Task: estimate the rev-vdW-DF2 result for Mg in place of one Nb atom 4.6 Å below the Nb(110) surface.
Answer: h_Mg above the clean-surface top atomic plane -4.54 Å, off-center displacement of Mg 0.04 Å, r(Mg–nearest Nb) 2.91 Å, Bader effective charge of Mg 1.41 e and maximum relaxation distance of any host atom 0.09 Å

Task: estimate the PBE0-D3(BJ)/SMD//B3LYP-D4 with 12 explicit outer waters result for the reaction [Fe(H2O)6]³⁺ + C4H4O4²⁻ ⇌ [Fe(C4H5O4)(OH)(H2O)4]⁺ + H2O in aqueous solution (ligand, in any protonation state: succinate) (remark: the same calculation in ωB97M-V/SMD missed its lab check; the method's mean absolute error on like measurements is 2.2 log units).
Answer: log stability constant (log₁₀ K) at 25 °C 6.5

Q: What does DFT-r2SCAN give for an O atom (bonded to 1 In and 2 Ga; 3.00 Å from the defect) at an O vacancy holding one H (charge +1; as H on metal; the missing O was bonded to 1 In and 2 Zn; nearest metals In at 1.9 Å, Zn at 2.2 Å, Zn at 2.3 Å, Zn at 3.3 Å and In at 4.1 Å) in amorphous InGaZnO4 of low density (5.24 g/cm³) (remark: not checked against measurements; a learned potential made the glass; includes a lasting rearrangement of the glass; without the cell's charged background, about 0.2 eV higher per unit of positive charge; with the core hole its sign may differ)?
A: The initial-state ΔBE(O 1s) vs. the O mean in the defect-free film is 0.16 eV and the O 1s BE shift (initial state only, same atom, defective minus pristine) is 0.25 eV.

Q: What does B2GP-PLYP-D3(BJ)//ωB97X-D3(BJ) give for gaseous TaH4⁻ (triplet, anion of: tantalum tetrahydride) (remark: the singlet is spin-contaminated, so the true gap is probably about twice this)?
A: The ΔE_elec(singlet − triplet) is 0.31 eV.